First-principles data

r²SCAN+rVV10 predicts that the reaction Ru(chd)(CO)3 → Ru(chd)(CO)2* + CO* (Ru(chd)(CO)3 = tricarbonyl(1,3-cyclohexadiene)ruthenium) at a full inhibitor layer of butanal (bound by butanal → C4H7O* + ½ H2; 5.6 per nm²), less one molecule per cell, on clean TiN(100) surface (simulation cell cross-section 1.78 nm²) has a Bader charge of the reacting Ti atom at the transition state of 1.88 e, a Bader charge of the reacting Ru atom at the transition state of 0.73 e and a Bader charge of the reacting C atom at the transition state of 0.87 e. r²SCAN+rVV10 gives the reaction Mo(MeCp)(CO)2(NO) → O* + C8H7MoNO2* (Mo(MeCp)(CO)2(NO) = dicarbonyl(methylcyclopentadienyl)(nitrosyl)molybdenum) on bare C54-TiSi2(001) (1.57 nm² cell) (remark: other bonds change too; the slab has a lower form) a Bader charge of the reacting Ti atom at the transition state of 1.37 e, a Bader charge of the reacting Si atom at the transition state of 0.27 e, a Bader charge of the reacting N atom at the transition state of -1.23 e and a Bader charge of the reacting O atom at the transition state of -1.13 e.